| Compound | System | Method | Remark | Log10 of the zero-point-corrected reverse rate per second (at 125 °C) | Log10 of the zero-point-corrected reverse rate per second (at 400 °C) |
|---|---|---|---|---|---|
| a Si dangling bond (backed by two O and one Si) near the interface of SiO2 on Si(111) | 1.4 Å into the amorphous SiO2 from interface 1, total charge 0, reaction: Si• + H2O → Si-OH + H | HISS + transition-state theory with a kT/h prefactor | one path at one site in one model; the bonds that change differ from those named; the released atom ends up bonded, not free; an end point may not be fully relaxed; the path dips below its end; only one step of a longer route, starting from an intermediate; not checked against measurements | 4.6 | 8.2 |